r²SCAN+rVV10 predicts that MgZnNiPtS4 (Pc) has a maximum atomic magnetic moment μ_max of 1.36 Bohr magnetons, a net magnetization of 0.00 T and an E(lowest non-FM order) − E(FM) of -41 meV per magnetic atom.
DFT-r2SCAN gives Ca4HfAs4 (P-3) a magnetic moment of 0.0 μ_B/atom.
DFT-r2SCAN gives CaAl2HfO6 (Pbcn) a ρ of 4.92 g/cm³, an energy relative to the most stable decomposition products of 39 meV/atom and a cohesive energy of 6.72 eV atom⁻¹.
r²SCAN+U predicts that a (22-1)-oriented surface of VSiO3 (C2/c) has an ionization potential (IP) of 4.4 eV.
DFT-r2SCAN predicts that Ag4ZnS3 (Pca21) has a calculated electronic band gap of 0.8 eV.
r²SCAN+rVV10 gives Cs2InBi (I41cd) a ρ of 5.28 g/cm³, an energy relative to the most stable decomposition products of 81 meV/atom and a cohesive energy of 2.12 eV atom⁻¹.
r²SCAN+U gives Be4NiO5 (Pmn21) a shear modulus G of 140.1 GPa and a Young's modulus E of 345 GPa.
diffusion Monte Carlo on cohesion (with LDA's fixed nodes, against r²SCAN) predicts that beta-beryllium oxide has a DMC correction to the cohesive energy of -0.22 eV atom⁻¹.
r²SCAN+rVV10 gives PtSnO (P42/mmc) a V/N of 16 A^3/atom.
DFT-r2SCAN gives Mo3N4 (P21/c) a maximum atomic magnetic moment μ_max of 0.81 Bohr magnetons, a net magnetization of 0.00 T, an absolute value of the spin polarization at E_F of 0.00 % and an E(lowest non-FM order) − E(FM) of -66 meV per magnetic atom.
r²SCAN+DMFT at 600 K with a fixed double counting, paramagnetic predicts that NbV2Se6 (P-31m) (double counting: fixed, bands: r2scan, kelvin: 600) has an energy gap from paramagnetic DMFT of 0.0 eV, a max. long-lived local moment m_z (DMFT, PM phase) of 0.95 Bohr magnetons and a highest DMFT-calculated instantaneous local moment along the quantization axis of 2.00 Bohr magnetons.
r²SCAN+rVV10 gives ZrRuF8 (P-1) a V/N of 13 A^3/atom.
DFT-r2SCAN gives Ti2Ga2N (P63/mmc) a magnetic moment of 0.0 μ_B/atom.
DFT-r2SCAN gives Sm4EuNi3C (Pmmn) (remark: 4f moments left out; the magnetic order is undecided) a maximum atomic magnetic moment μ_max of 7.33 Bohr magnetons, a net magnetization of 0.44 T, an absolute value of the spin polarization at E_F of 11 % and an E(lowest non-FM order) − E(FM) of 0.0 meV per magnetic atom.
r²SCAN+rVV10 predicts that In2WO7 (P-1) has a V/N of 12 A^3/atom.
DFT-r2SCAN gives GdSc3O6 (Ibca) a ρ of 5.02 g/cm³, an energy relative to the most stable decomposition products of 48 meV/atom and a cohesive energy of 7.10 eV atom⁻¹.
r²SCAN+DMFT at 600 K with a fixed double counting, paramagnetic gives Hf3V7CrAl (P3m1) (double counting: fixed, bands: r2scan, kelvin: 600) an energy gap from paramagnetic DMFT of 0.0 eV, a ratio of the DMFT effective mass to the band mass of 1.28, a long-time local moment from DMFT of 1.02 Bohr magnetons and an equal-time local moment from DMFT of 2.54 Bohr magnetons.
DFT-r2SCAN gives CoSn (R-3m) (remark: the magnetic order is undecided) a maximum atomic magnetic moment μ_max of 1.68 Bohr magnetons, a net magnetization of 0.45 T, an absolute value of the spin polarization at E_F of 28 % and an E(lowest non-FM order) − E(FM) of -1 meV per magnetic atom.
DFT-r2SCAN predicts that BaZnO (Cmcm) has a V/N of 19 A^3/atom.
DFT-r2SCAN predicts that Ti3MoAl2 (Cmmm) has a magnetic moment of 0.0 μ_B/atom.
DFT-r2SCAN gives Cs4AgBiTe (R3m) a V/N of 55 A^3/atom.
DFT-r2SCAN predicts that Zr3Sb2O10 (P-1) has a shear modulus G of 58 GPa and a Young's modulus E of 147 GPa.
r²SCAN+rVV10 gives Ru2AgP3 (P21/m) (remark: the magnetic order is undecided) a maximum atomic magnetic moment μ_max of 0.64 Bohr magnetons, a net magnetization of 0.00 T, an absolute value of the spin polarization at E_F of 0.00 % and an E(lowest non-FM order) − E(FM) of -1 meV per magnetic atom.
DFT-r2SCAN gives Sr3Ca2HgO6 (C2/m) (NSP calculation) a V/N of 15 A^3/atom.
r²SCAN+rVV10 gives ScAlNb2Te6 (R-3m) a ΔE_f of -0.8 eV atom⁻¹.
r²SCAN+rVV10 gives Co2NiCu3As3 (P63/mmc) a calculated electronic band gap of 0.0 eV.
r²SCAN+U+rVV10 gives copper pyroarsenate (Fdd2) a calculated electronic band gap of 2.3 eV.
the learned potential PET-MAD, at its own relaxed structure and not DFT's predicts that Ta2Ge (I4/mmm) has a volume after relaxation with a machine learning potential of 16.97 A^3/atom, a MLIP formation energy (MLIP-relaxed structures) of -0.284 eV atom⁻¹ and a ML-potential decomposition energy (negative if stable, all structures relaxed with the same potential) of 99 meV/atom.
DFT-r2SCAN gives the (041) surface of Cu2Au5Al (Pbam) a surface energy σ of 1.0 J/m2.
r²SCAN+U predicts that NiGeWO6 (P21/c) (remark: the magnetic order is undecided) has a magnetic moment of 0.0 μ_B/atom.
DFT-r2SCAN gives a (101)-oriented surface of GeTcO4 (P21/c) a surface energy σ of 1.5 J/m2.
r²SCAN+U predicts that MgCoPdO3 (C2/m) has a maximum atomic magnetic moment μ_max of 2.56 Bohr magnetons, a net magnetization of 0.00 T, an absolute value of the spin polarization at E_F of 0.00 % and an E(lowest non-FM order) − E(FM) of -62 meV per magnetic atom.